DFT results

[hybrid DFT (HSE06)] HZO (Pc, No. 7), oxygen divacancy (VO–VO), Hf2Zr2-coordinated O site (⟨d⟩ 2.19 Å) and Hf2Zr2-coordinated O site (⟨d⟩ 2.19 Å), net magnetization 1 μB at charge +1, 0 μB at charge 0, charge +1 in a metastable form (remark: the host also self-traps holes; such values missed their lab check): photoluminescence linewidth at 0 K for recombination of a valence-band hole with the defect in charge state 0 = 0.43 eV
[r2SCAN+rVV10 on r2SCAN geometries] bare amorphous Al2O3, recoil ejection of O from the surface, kick along the outward normal to the O atom, which has 2 O-Al bonds to the surface and is outermost, 1.11 nm² cell at 0 K (remark: not checked against measurements; a learned potential made the glass): vertical dissociation energy for removing a neutral oxygen atom at fixed geometry = 8.64 eV
[r2SCAN on HSE06 geometries] wurtzite AlN (P63mc), Mg on Al's site next to interstitial H, charge -1, spin 1/2, about Cs symmetry, nucleus: Al with 4 N at 1.84 to 1.91 Å, 3.9 Å from the atom with the most spin, mean of 2 alike (remark: this charge is never the stable one): ²⁷Al quadrupolar coupling constant = -3.65 MHz, site spin magnetisation (Voronoi-cell integration) = 0.017 electrons
[RPBE] beryllium selenide (F-43m, No. 216), under (111)[1-10] shear, all other stress components relaxed: Cauchy shear stress at 21% shear strain = 7.65 GPa, Cauchy shear stress at 24.5% shear strain = 8.39 GPa, Cauchy shear stress at 28% shear strain = 8.98 GPa, Cauchy shear stress at 31.5% shear strain = 9.41 GPa, Cauchy shear stress at 35% shear strain = 9.64 GPa, Cauchy shear stress at 38.5% shear strain = 9.50 GPa
[ωB97M-V//r2SCAN+rVV10] 4H-SiC(0001) with single-bilayer steps and hydrogen passivation everywhere but the reaction site, reaction SiH3CH3(g) → SiH2CH3* + H* (dissociative adsorption) at two neighbouring atoms of a step's edge (bare C and bare C), 2.62 nm² supercell (remark: not checked against measurements): adsorption energy prior to reaction, negative for binding = -0.35 eV, reaction energy ΔE, separated reactants → product = -4.33 eV
[DFT (PBEsol)] polar Pca2₁ Hf0.5Zr0.5O2 containing Eu on 12.5% of cation sites together with compensating O-site vacancies on 3.12% of O sites, no applied stress, one SQS realization with cell contents Hf14Zr14Eu4O62 (remark: not checked against measurements): bulk modulus (Voigt–Reuss–Hill average) = 198 GPa, shear modulus (Voigt–Reuss–Hill average) = 84 GPa
[HSE06 on r2SCAN geometries] amorphous gallium zinc oxide with an atomic Ga:Zn ratio of 1:5, O atom (bonded to 2 Ga and 2 Zn; to 1 Ga and 2 Zn without the defect; 3.11 Å from the defect) at an O vacancy with one H 2.8 Å away (charge -1; as H on metal; the missing O was bonded to 1 Ga and 2 Zn; the metals nearest to the vacant site are Zn at 1.5 Å, Ga at 1.6 Å, Zn at 1.9 Å, Zn at 3.2 Å and Zn at 3.5 Å) (remark: such values missed their lab check; a learned potential made the glass; metals trap two of the electrons, and in HSE06 such forms are almost never as stable as charge +1): ¹⁷O quadrupole coupling constant (C_Q) = 2.22 MHz
[r2SCAN ΔSCF on r2SCAN+rVV10 geometries] bare In0.5Ga0.5As(110) surface, O atom (bonded to H and O) of intact adsorbed H2O2, adsorption density 0.69 nm⁻² (remark: not checked against measurements; the alloy is an ordered stand-in; at best metastable, as a reacted form is lower; less sure, as electrons probably drifted into a level that the hole pulls down): ΔEB(O 1s) relative to gas-phase H2O2 (O bonded to H and O) = -3.16 eV, core-hole screening contribution to the O 1s binding-energy shift relative to O bonded to H and O in gaseous H2O2 = -3.85 eV
[LAK on r2SCAN geometries] amorphous indium zinc oxide with an atomic In:Zn ratio of 1:3, O atom (bonded to 2 In and 1 Zn at 1.94 to 2.14 Å), pristine, quenched model 5 (remark: such values missed their lab check; a learned potential made the glass; the sign means little, as η is near 1): ¹⁷O quadrupole coupling constant (C_Q) = 3.51 MHz
[DD-PBE0] H interstitial in amorphous In-W-O (In:W = 5:1), 165-atom model no. 3, EF = E_CBM, chemical potential from ½H2 (remark: a learned potential made the glass; the activation energy is too high, to judge by measurements on In-Ga-Zn oxides): sum of the lowest formation energy and the long-range migration barrier, charge +1 = 0.84 eV
[DFT (PBEsol)] Mg diffusion along the Σ17 (410)[001] symmetric tilt grain boundary in fcc Cu (remark: the same calculation in r2SCAN missed its lab check): energy change on segregation from the lowest-energy site in bulk Cu (negative if energetically favourable) = -1.03 eV
[PBEsol on r2SCAN geometries] amorphous Zr41Si11N48 with one added Nb atom, seeded in the largest open-volume sites and relaxed, site-averaged (remark: the same calculation in r2SCAN missed its lab check; a learned potential made the glass; some hops end in hardly any well; the glass settled further at some sites; single hops understate the barrier to diffusion): single-hop diffusion barrier, easiest hop = 1.08 eV